DFT results

hydrogen interstitial near the interface of nitrided SiO2 on polar 4H-SiC surfaces, 1.2 Å into the amorphous SiO2 from interface 2, the C face, (000-1), of 4H-SiC against nitrided SiO2, bonded to 1 N at charge +1, bonded to 1 O at charge -1 by HSE (remark: one site in one model; its depth differs with its charge) -> M_tot (spin) for charge state +1 0.00 μB, distance from the H atom to its nearest bonded neighbor, N, in the +1 charge state 1.027 Å, IAO charge of the H atom, charge state +1 0.33 e